Simulation summary

When Nd₇S₆Cl₉ [P2/c] is calculated with r²SCAN+rVV10 (remark: 4f levels left out), the calculated E_gap is 2.41 eV.
We ran r2SCAN on Be₉Mo₂Hf [R3̄m] and found that its calculated E_gap is 0.00 eV.
We ran r2SCAN on AgAl7 [Fm-3m] and found that its calculated E_gap is 0.00 eV.
We ran HSE06 on Ti₂HfLi₆N₆ [P3̄] and found that its calculated E_gap is 2.62 eV.